Computed values

Sb$_2$O$_5$ [C2/c], spin-restricted
functional: DFT (r2SCAN)
theoretical density: 6.65 g/cm^3
cohesive energy E$_c$: 4.17 eV per atom
measured: Sb2O5 (C2/c): density = 6.7 g/cm³, cohesive energy = 4.2 eV per atom

Ni$_3$La$_2$Ge [P-6m2]
functional: DFT (r2SCAN)
remark: the magnetic order is undecided
magnetization M: 0.08 μ_B/atom

Zr$_3$SiO [Cmcm], (130) slab
functional: the study of adsorption in HSE06 (starting from r2SCAN's structures)
H adsorption energy (HSE06): -1.42 eV

IrSn$_{16}$Ca$_7$O$_{32}$ [P1]
functional: DFT (r2SCAN)
cell volume per atom: 15.2 A^3/atom

Sr$_3$N$_2$ [Ia-3]
functional: r2SCANh
calculated electronic band gap: 1.25 eV

InZn$_2$Zr$_2$ [P4/mbm]
functional: DFT (r2SCAN)
theoretical density: 7.49 g/cm^3
formation energy with respect to competing phases: 47 meV/atom
cohesive energy E$_c$: 3.71 eV per atom
density of states at the Fermi level: 0.43 per eV per atom

AuY$_2$S [Cmcm]
functional: DFT (r2SCAN)
cell volume per atom: 22.8 A^3/atom

Al$_5$C$_3$N [P6$_3$/mmc], interstitial Br
functional: the study of a defect (r2SCAN, against HSE06's band edges, with one trapped carrier's self-interaction removed)
ΔE$_f$ of the defect at midgap under optimal growth conditions for its formation: 7.80 eV
midgap interstitial formation energy E$_{form}$ relative to the elemental phase: 6.26 eV